When BiSb3S4Br4 (#6) is calculated with PET-OMat-S+D3(BJ) (machine-learned potential), the volume per atom is 26.3 A^3/atom. We ran SevenNet-l3i5+D3(BJ) (machine-learned potential) on a neutral aluminum-on-lanthanum antisite defect in LaYAl2O6 (#155) (40-atom cell, from the pure elements) and found that its formation energy is 4.78 eV. We ran RPBE on Al2AsP (#26) (remark: doubtful: it includes the strain energy of another functional's geometry) and found that its energy of mixing ΔE_mix (reference states: AlAs and AlP, both in space group P63mc) is 5.191 meV/atom. When a nanosheet of BiSbTe3 is calculated with HSEsol, the ionization potential is 5.48 eV. When HfSiO4 (010) (#65) (13.0 Å film) is calculated with PBE0@PBE, the ionization potential is 8.93 eV. We ran DFT (PBE) on CaHF (110) (#216) (11.6 Å film) and found that its conduction band minimum below the vacuum level is 1.00 eV. When Ge2SeTe (#26) is calculated with r²SCAN+rVV10, the E_form is -0.09 eV atom⁻¹. We ran DFT (PBEsol) on Al2AsSb (Pmm2) and found that its E_form is -0.25 eV atom⁻¹. We ran DFT (PBEsol) on MoAs2 (100) (#12) (7.9 Å film) and found that its average nearest-neighbour interatomic distance is 2.549 Å, its vertical distance between the film's topmost and bottommost nuclei is 6.164 Å and its minimum interatomic distance is 2.506 Å. We ran DFT (PBEsol) on the (010) surface of Ge2BiSbTe5 (Cm) (6.1 Å film) and found that its surface energy is 0.17 J m-2. When Bi4Sb4Se6TeS5 (Pm) is calculated with PBE+D3(BJ), the E_form is -0.33 eV atom⁻¹. We ran MACE-MPA-0 (machine-learned potential) on the (010) surface of PtNiGeSi (Pmc21) (11.8 Å film) and found that its surface energy is 1.52 J m-2. We ran MACE-MPA-0 (machine-learned potential) on MgCd3O4 (P-43m) and found that its volume per atom is 15.7 A^3/atom. We ran DFT (PBE) on a lead substitutional on indium in a sheet of InGaSe3 (14.3% Pb) (remark: doubtful) and found that its work function φ is 5.66 eV. When a selenium substitutional on nitrogen (site 1 of 4) in Ga3AlN4 (#156) (1 in 16) is calculated with MACE-MPA-0 (machine-learned potential), the substitution energy is 2.68 eV. When MoN (P63/mmc) is calculated with DFT (PBEsol), the E_form is -0.59 eV atom⁻¹. Measurements on MoN (phase not stated) find a formation enthalpy of -17 kcal/mol.